PbMg2SeTe2 (space group Imm2), +2% uniaxial strain along [010], other dimensions held by GGA-PBEsol -> strain energy per atom 2.095 meV atom⁻¹, uniaxial normal stress (compression negative) 0.967 GPa
Bi₂Sb₂Se₃STe₂ (space group #8) by PBE+D3(BJ) -> density ρ 6.945 g/cm3, average distance from each atom to its closest neighbor 2.843 Å, lattice constant a 14.35 Å, length of lattice vector b 8.289 Å, c 10.67 Å, angle between the a and c axes of the conventional cell 116.7 degrees
CrWFe₂Ga₄Ge₄ (space group #121) by LDA -> density ρ 8.648 g/cm3, average distance from each atom to its closest neighbor 2.479 Å, lattice constant a 5.559 Å, c 11.40 Å, mean bond length between the Cr site and its 12 nearest neighbours 2.603 Å
Cr10FeSb6 (space group P-31m) by GGA-PBE -> lattice constant a 7.935 Å, c 5.440 Å
Ba3ZrHf2O9 (space group P4/mmm) by GGA-PBEsol -> mean atomic volume 14.5 Å³/atom
TaHfWC₃ (space group #44) by GGA-PBEsol -> calculated electronic band gap 0.00 eV
WC-type MoC by GGA-PBE -> mean atomic volume 10.5 Å³/atom
MnZnS₂ (space group #8), -1.5% biaxial strain in the (010) plane by PW91 -> maximum local spin moment 4.274 μ_B
La₃TiAl₂O₉ (space group #65) by r²SCAN -> density of states N(E) averaged over approximately E_F ± 0.4 eV 0.187 states/eV per atom, spin polarization around the Fermi energy 60.74 %, maximum local spin moment 0.705 μ_B
AgSn (space group #187) by GGA-PBEsol -> lowest zone-centre optic mode frequency (negative when imaginary) 67.40 cm-1
Ga2Sb2Se3Te3 (space group C2/m) by GGA-PBEsol -> density ρ 6.208 g/cm3, average distance from each atom to its closest neighbor 2.718 Å, lattice constant a 19.82 Å, length of lattice vector b 3.948 Å, c 6.871 Å, angle between the a and c axes of the conventional cell 93.65 degrees
InGaO₃ (space group #148) by GGA-PBE -> isotropic shear modulus μ (Hill approximation) 68.60 GPa, modulus of elasticity (Hill average) 181.6 GPa, C11 295.8 GPa, C12 144.0 GPa, C13 104.8 GPa